Computed values

InGaZnO4 in the amorphous state, O atom (bonded to 1 In, 1 Ga and 2 Zn; 3.94 Å from the defect) at an O vacancy (charge +2; the missing O was bonded to 1 In and 3 Zn; nearest metals Zn at 2.0 Å, In at 2.2 Å, Zn at 2.4 Å, Zn at 2.7 Å and Zn at 3.3 Å)
functional: r²SCAN
remark: not checked against measurements; a learned potential made the glass; includes a lasting rearrangement of the glass; without the cell's charged background, about 0.2 eV higher per unit of positive charge; with the core hole its sign may differ
O 1s XPS binding energy shift (initial-state approximation) referenced to the mean of all O sites in the defect-free film: 0.21 eV
defect-induced initial-state shift in the O 1s binding energy of the same atom: 0.09 eV